Simulation summary

Q: What does PET-MAD-S 1.6 (machine-learned potential) give for the ordered Mg0.25Zn0.75Rh(11-20) surface in R-3m (8.5 Å thick)?
A: The surface energy is 1.79 J/m².

Q: What does MACE-MPA-0 (machine-learned potential) give for the Sr2HgAsSb(110) surface in Cmc21 (8.8 Å thick)?
A: The surface energy is 0.65 J/m².

Task: estimate the HISS result for the (11-20) surface of SrCaNI in R-3m (3.9 Å film) (remark: doubtful: it includes the strain energy of another functional's geometry).
Answer: surface energy 0.36 J/m²

Q: What does SevenNet-0 (machine-learned potential) give for the (001) surface of NiAl3 in Pnma (7.2 Å film)?
A: The surface energy is 0.70 J/m².

Q: What does r2SCAN+SOC give for the NbO-type tungsten mononitride(110) surface (9.6 Å thick)?
A: The surface energy is 3.55 J/m².

Task: estimate the PBEsol result for the (11-20) surface of Ti2ZrMoC4 in R3m (6.2 Å film).
Answer: surface energy 3.29 J/m²

Q: What does r2SCAN+D4 give for the barium aluminum sulfide(100) surface in I422 (11.5 Å thick)?
A: The surface energy is 0.35 J/m².

Q: What does PBEsol give for the MgH2OCl2(001) surface in Pnma (5.6 Å thick)?
A: The surface energy is 0.39 J/m².

Q: What does PET-OMat-S (machine-learned potential) give for the BaCaCdSb2(100) surface in Cmc21 (9.4 Å thick)?
A: The surface energy is 0.57 J/m².

Task: estimate the HISS result for the K5H4F(100) surface in Immm (7.8 Å thick) (remark: doubtful: it includes the strain energy of another functional's geometry).
Answer: surface energy 0.33 J/m²

Q: What does HSE06 give for the TiRu4Ge3(100) surface in I4/mmm (4.2 Å thick) (remark: doubtful: it includes the strain energy of another functional's geometry)?
A: The surface energy is 1.95 J/m².

Task: estimate the MACE-MPA-0 (machine-learned potential) result for the ordered Hf0.75Zr0.25Fe(110) surface in P4/mmm (4.4 Å thick).
Answer: surface energy 1.88 J/m²

Q: What does PBEsol give for the Co5Pd3(11-20) surface in R3m (5.2 Å thick)?
A: The surface energy is 2.17 J/m².

Task: estimate the HSE06 result for the Cs2CuAuI6(100) surface in I4/mmm (4.0 Å thick).
Answer: surface energy 0.08 J/m²

Task: estimate the MACE-MPA-0 (machine-learned potential) result for the Ti4Ni2P3(010) surface in Amm2 (16.1 Å thick).
Answer: surface energy 1.97 J/m²

Task: estimate the r2SCAN+SOC result for the V5GaAl2(100) surface in I4/mmm (3.7 Å thick) (remark: doubtful: it includes the strain energy of another functional's geometry).
Answer: surface energy 2.14 J/m²